DFT results

Formula, Space group, Theory, Result
Y5BiS4, C2/m, r2SCAN meta-GGA, centroid of the occupied S 3p PDOS (EF = 0) -5.48 eV
Ni₃Cr₁₀O₁₈, P3̄, r2SCAN+U, electron DOS effective mass 9.4 mₑ; effective conduction band density of states (300 K) 7.2e+20 cm⁻³; spacing of the two lowest conduction bands in the spin channel of the CBM 0.00 eV; hole effective mass mp* 21 mₑ; mh* (DOS) 13 mₑ; NV (300 K) 1.1e+21 cm⁻³